Computed values

With r2SCAN, we obtain for Hf2Mn (P-3m1) a mean spins with what they induce (Mn) of 2.01 μB.
Calculations on ScPSe$_{4}$ (P-1, #2) with r²SCAN+rVV10 yield a mean electron effective mass of 0.85 electron masses.
Calculations on SrLa$_{2}$Pd$_{9}$ (R-3m, #166) with r2SCAN yield a field gradient Vzz (Sr) of 8.50 ×10²¹ V/m², a field gradient's asymmetry (Sr) of 0.00, a quadrupole coupling size (Sr) of 62.7 MHz, a highest NQR line (Sr) of 10.4 MHz, a field gradient Vzz (La) of 2.99 ×10²¹ V/m² and a field gradient's asymmetry (La) of 0.00.
With r2SCAN, we obtain for Ag$_{9}$AlS$_{6}$ (P1, #1) a hole mass (at 8° from the normal to the ab plane) of 1.2 m_e, a hole mass (at 3° from [1−10]) of 1.5 m_e and a hole mass (at 9° from [110]) of 2.2 m_e.
With r2SCAN, we obtain for MgZrNiPt (F-43m, #216) a reflectance (450 nm) of 45 %, a reflectance (550 nm) of 39 %, a reflectance (633 nm) of 44 % and a reflectance (650 nm) of 46 %.
With r2SCAN, we obtain for Mo$_{6}$FeNi$_{3}$N$_{2}$ (P2$_{1}$, #4) a mean Bader charge (Mo) of 0.74 e, a mean Bader charge (Fe) of 0.05 e, a mean Bader charge (Ni) of -0.47 e and a mean Bader charge (N) of -1.54 e.
With r²SCAN+rVV10, we obtain for CeBr$_{2}$F (R3m, #160) an electron density of states mass of 21 m_e, an effective density of conduction states at 300 K of 2.4e+21 per cm³, a distance to the next conduction band of its spin of 0.02 eV, a distance to the conduction bottom of the other spin of 0.87 eV, a hole density of states mass of 20 m_e and an effective density of valence states at 300 K of 2.3e+21 per cm³.
With r2SCAN, we obtain for Rh$_{4}$CuGa$_{3}$ (R-3m, #166) a reflectance (450 nm) of 51 %, a reflectance (550 nm) of 49 %, a reflectance (633 nm) of 49 % and a reflectance (650 nm) of 51 %.
With r²SCAN+U+rVV10, we obtain for MnAu$_{2}$Cl$_{8}$ (C2/c, #15) a mean Bader charge (Mn) of 1.45 e, a mean Bader charge (Au) of 0.85 e and a mean Bader charge (Cl) of -0.39 e.
Calculations on Y2Cu3Zn4Al (P-4m2) with r2SCAN yield a colour CIELAB (L*) of 84, a colour CIELAB (a*) of 2, a colour CIELAB (b*) of 23 and a colour CIELAB (C*) of 23.
Calculations on BiGaTe (Cm) with HSE06 yield a calculated band gap of 0.59 eV.
With r2SCAN, we obtain for Ti$_{3}$PdPt$_{2}$In$_{2}$Al (Amm2, #38) an elastic constant (C11) of 182 GPa, an elastic constant (C12) of 108 GPa, an elastic constant (C13) of 116 GPa, an elastic constant (C22) of 259 GPa, an elastic constant (C23) of 118 GPa and an elastic constant (C33) of 248 GPa.
Calculations on Cs$_{2}$HfBi$_{2}$ (Ibam, #72) with r²SCAN+rVV10 yield a field gradient Vzz (Cs) of -3.28 ×10²¹ V/m², a field gradient's asymmetry (Cs) of 0.53, a quadrupole coupling size (Cs) of 0.272 MHz, a highest NQR line (Cs) of 0.057 MHz, a field gradient Vzz (Hf) of -12.4 ×10²¹ V/m² and a field gradient's asymmetry (Hf) of 0.06.
Calculations on C6H8FNO2 (P41) with r²SCAN+rVV10 yield a distance to the next valence band of 0.00 eV.
With r2SCAN, we obtain for Sr$_{2}$CaCu$_{4}$O$_{8}$ (Cmmm, #65) a colour CIELAB (L*) of 60, a colour CIELAB (a*) of 7, a colour CIELAB (b*) of -4 and a colour CIELAB (C*) of 9.
Calculations on Y$_{4}$TaN$_{5}$ (I4, #79) with r2SCAN yield an elastic constant (C16) of -8.1 GPa.
Calculations on ScCu$_{5}$ (F-43m, #216) with r2SCAN yield a formation energy of -0.17 eV per atom.
Calculations on Sr$_{3}$Pd$_{2}$Al$_{4}$ (C2/m, #12) with r2SCAN yield an elastic constant (C11) of 70.5 GPa, an elastic constant (C12) of 30.6 GPa, an elastic constant (C13) of 35.3 GPa, an elastic constant (C22) of 90.0 GPa, an elastic constant (C23) of 37.8 GPa and an elastic constant (C33) of 77.8 GPa.
Calculations on Ag$_{2}$CuPO$_{4}$ (P1, #1) with GW (G₀W₀@r²SCAN) yield a calculated least direct gap of 2.17 eV, a quasiparticle weight at valence top of 0.65, a quasiparticle weight at conduction bottom of 0.71, a calculated band gap with spin-orbit coupling of 1.51 eV and a calculated least direct gap with spin-orbit coupling of 2.14 eV.
With r2SCAN, we obtain for TbErCu$_{2}$O$_{4}$ (P-3m1, #164) a formation energy of -2.62 eV per atom.
With r2SCAN, we obtain for BaPt$_{5}$Sn$_{2}$ (Immm, #71) a density of 13.7 g/cm³.
Calculations on Mn$_{6}$AlGe (P4/mmm, #123) with r2SCAN yield a volume of 13.9 Å³ per atom.
Calculations on ordered Zr$_{0.25}$Ti$_{0.75}$As (P3m1, #156) with r2SCAN yield a mean interband ε2 from 800 to 2500 nm of 37.
With r2SCAN, we obtain for Fe₃AuN (Pm3̄m) an interband ε2 (0.5 eV) of 46, an interband ε2 (0.75 eV) of 36, an interband ε2 (1 eV) of 34, an interband ε2 (1.25 eV) of 19, an interband ε2 (1.5 eV) of 18 and an interband ε2 (2 eV) of 18.